Simulation summary

Li6ZnPb (space group R-3m); r²SCAN+rVV10; G-modulus 18 GPa; Young's modulus E 44 GPa
BiRhSr (space group P21/c, #14); DFT-r2SCAN; G-modulus 16 GPa; Young's modulus E 44 GPa
BaBS3 (space group P21/c, #14); r²SCAN+rVV10; G-modulus 14 GPa; Young's modulus E 37 GPa
TaHfGe (space group I4/mmm, #139); r²SCAN+rVV10; G-modulus 76 GPa; Young's modulus E 199 GPa
SnMnNa2O4 (space group P2/c, #13); r²SCAN+U; G-modulus 62 GPa; Young's modulus E 156 GPa
InNi4Sb (space group P-6m2, #187); DFT-r2SCAN; G-modulus 38 GPa; Young's modulus E 105 GPa
ZnSb2F8 (space group C2/m, #12); DFT-r2SCAN; G-modulus 15 GPa; Young's modulus E 40 GPa
MnMg2Ba2F10 (space group C2/m, #12); r²SCAN+U; G-modulus 27 GPa; Young's modulus E 72 GPa
Pd7ScGe2 (space group I4/mmm, #139); DFT-r2SCAN; G-modulus 52 GPa; Young's modulus E 140 GPa
Rh2Ni (space group I4/mmm, #139); DFT-r2SCAN; G-modulus 115 GPa; Young's modulus E 290 GPa
Bi5VTi10 (space group I422, #97); DFT-r2SCAN; G-modulus 52 GPa; Young's modulus E 132 GPa
Zn2MgP2 (space group P-3m1, #164); r²SCAN+rVV10; G-modulus 45 GPa; Young's modulus E 115 GPa
GaY2Te (space group P63/mmc, #194); DFT-PBEsol; G-modulus 29 GPa; Young's modulus E 75 GPa
SnCuLu (space group P63mc, #186); DFT-r2SCAN; G-modulus 61 GPa; Young's modulus E 149 GPa
MnPd7 (space group Fm-3m); DFT-r2SCAN; G-modulus 58 GPa; Young's modulus E 157 GPa
Hf3Y (space group Pm-3m, #221); DFT-r2SCAN; G-modulus 37 GPa; Young's modulus E 97 GPa
Ca2AlO3Cl (space group P4/nmm); r²SCAN+rVV10; G-modulus 56 GPa; Young's modulus E 133 GPa
MgZn4Se5 (space group I-4); DFT-r2SCAN; G-modulus 27 GPa; Young's modulus E 70 GPa
Zn2SrTe3 (space group Cc, #9); r²SCAN+rVV10; G-modulus 16 GPa; Young's modulus E 43 GPa
NiSr23Ba8O32 (space group Pmmm, #47); DFT-r2SCAN; G-modulus 49 GPa; Young's modulus E 124 GPa
Au5Pd7 (space group C2/m, #12); DFT-r2SCAN; G-modulus 37 GPa; Young's modulus E 104 GPa
CuSr2O2Se (space group P4/mmm, #123); DFT-r2SCAN; G-modulus 45 GPa; Young's modulus E 113 GPa
calcite-type GaBO3; DFT-r2SCAN; G-modulus 117 GPa; Young's modulus E 297 GPa
AuCs4Cl (space group P2/m, #10); r²SCAN+rVV10; G-modulus 1 GPa; Young's modulus E 3 GPa
InLiO2 (space group R-3m, #166); DFT-r2SCAN; G-modulus 50 GPa; Young's modulus E 130 GPa
Ni16Mn15Y (space group Fm-3m, #225); DFT-r2SCAN; G-modulus 60 GPa; Young's modulus E 158 GPa
BeBa2N2 (space group I4/mmm, #139); DFT-r2SCAN; G-modulus 16 GPa; Young's modulus E 45 GPa
Y2Ti3O9 (space group Pnma); DFT-r2SCAN; G-modulus 91 GPa; Young's modulus E 232 GPa
Sn16Zn7Cd8PdSb32 (space group P-4, #81); r²SCAN+rVV10; G-modulus 18 GPa; Young's modulus E 48 GPa
ordered Ge0.875Si0.125 (space group P-43m, #215); r²SCAN+rVV10; G-modulus 57 GPa; Young's modulus E 138 GPa
TaWTe4 (space group Pmn21); r²SCAN+D4; G-modulus 21 GPa; Young's modulus E 56 GPa
Ag3NSeO3 (space group R3c, #161); r²SCAN+rVV10; G-modulus 11 GPa; Young's modulus E 31 GPa